{"formula": "Na2Cu2SnS4", "sg": "#12", "xc": "DFT-r2SCAN", "ε_2^inter(0.5 eV)": 0.58, "ε_2^inter(0.75 eV)": 1.7, "ε_2^inter(1 eV)": 1.7, "ε_2^inter(1.25 eV)": 4.4, "ε_2^inter(1.5 eV)": 7.4, "ε_2^inter(2 eV)": 4.7}
{"formula": "Fe4RhPd", "sg": "#216", "xc": "DFT-r2SCAN", "ε_2^inter(0.5 eV)": 45, "ε_2^inter(0.75 eV)": 29, "ε_2^inter(1 eV)": 33, "ε_2^inter(1.25 eV)": 25, "ε_2^inter(1.5 eV)": 28, "ε_2^inter(2 eV)": 25}
{"formula": "Mg4RhCu3", "sg": "P4/mmm", "xc": "DFT-r2SCAN", "ε_2^inter(3 eV)": 7.8, "ε_2^inter(5 eV)": 3.9}
{"formula": "Zr6PtZn", "sg": "#139", "xc": "DFT-r2SCAN", "ε_2^inter(0.5 eV)": 100, "ε_2^inter(0.75 eV)": 62, "ε_2^inter(1 eV)": 54, "ε_2^inter(1.25 eV)": 42, "ε_2^inter(1.5 eV)": 36, "ε_2^inter(2 eV)": 24}
{"formula": "Y2Ni4GaSn3", "sg": "P-4m2", "xc": "DFT-r2SCAN", "ε_2^inter(0.5 eV)": 68, "ε_2^inter(0.75 eV)": 39, "ε_2^inter(1 eV)": 22, "ε_2^inter(1.25 eV)": 15, "ε_2^inter(1.5 eV)": 14, "ε_2^inter(2 eV)": 11}
{"formula": "HfZrC", "sg": "#12", "xc": "DFT-r2SCAN", "ε_2^inter(0.5 eV)": 34, "ε_2^inter(0.75 eV)": 30, "ε_2^inter(1 eV)": 26, "ε_2^inter(1.25 eV)": 16, "ε_2^inter(1.5 eV)": 10, "ε_2^inter(2 eV)": 13}
{"formula": "Y2Ag4Zn3", "sg": "#69", "xc": "DFT-r2SCAN", "ε_2^inter(3 eV)": 9.4, "ε_2^inter(5 eV)": 7.6}
{"formula": "Ag3Ga4", "sg": "#12", "xc": "DFT-r2SCAN", "ε_2^inter(0.5 eV)": 121, "ε_2^inter(0.75 eV)": 88, "ε_2^inter(1 eV)": 66, "ε_2^inter(1.25 eV)": 50, "ε_2^inter(1.5 eV)": 40, "ε_2^inter(2 eV)": 29}